First-principles data

Crystal & Case & Functional & Remark & Result \\
\hline
Rh(CH$_2$CHCH) on Si-terminated MnP-type RhSi(011), axes b < a < c & - & rev-vdW-DF2 & - & d(Rh_ads–Si_surf), shortest 2.27 Å; shortest rhodium-rhodium bond from adsorbate to surface 2.69 Å; d(C_ads–Si_surf), shortest 1.87 Å; d(C_ads–Rh_surf), shortest 2.20 Å; r$_{max}$(C–H), adsorbate-internal bonds 1.10 Å; r$_{max}$(Rh–C), adsorbate-internal bonds 2.41 Å \\
polar orthorhombic (Pca21) HfO$_2$ with La on 3.12% of the cation sites and Nb on 3.12% of the cation sites & σ = 0, one Hf$_{30}$LaNbO$_{64}$ SQS supercell, coherent polarization reversal with polar/spacer layer exchange & r²SCAN+rVV10 & this method missed its lab check; another path to the same state is lower; real films switch at far lower fields & E$_c$ (intrinsic, max. path slope, forward) 14.5 MV/cm; E$_c$,int from the path's maximum slope, backward direction 15.3 MV/cm \\